DFT results

harmonic transition-state theory on rev-vdW-DF2 gives iodine loss from adsorbed SiBrI2 (SiBrI2* → SiBrI* + I*) on the Si/Ti-terminated C54-TiSi2(131) slab with bulk axes a < b < c (remark: this method missed its lab check on barriers) a log10(k1/s⁻¹), forward step, T = 200 °C of 12.2, a log10(k1/s⁻¹), forward step, T = 300 °C of 12.2 and a log10(k1/s⁻¹), forward step, T = 400 °C of 12.3.